Computed values

At the transition-state theory on rev-vdW-DF2//r2SCAN+rVV10 level, the reaction [CHO2]* + MoO2Cl2 → Cl* + [CHO2]MoO2Cl at a full inhibitor layer of HCOOH (bound by HCOOH + OH* → CHO2* + H2O; 4.1 per nm²), less one molecule per cell, on OH-terminated amorphous SiO$_2$ (4.1 OH nm⁻²) (A = 1.45 nm², P = 10 Pa) (remark: not checked against measurements; one patch of a glass that a learned potential made; the slab has a lower form; with estimated vibrations) shows a log10 of the net rate per site in s⁻¹ at 250 °C, ignoring competing reactions of -9.0, a log10 of the net rate per site in s⁻¹ at 400 °C, ignoring competing reactions of -7.2 and a log10 of the net rate per site in s⁻¹ at 550 °C, ignoring competing reactions of -6.0. At the rev-vdW-DF2 on r2SCAN+rVV10 geometries level, one He atom in InGaZnO$_4$ glass (remark: not checked against measurements; a learned potential made the glass) shows a solution energy at the most stable site (relative to the free gas, negative if bound, median of 5 cells) of 0.26 eV.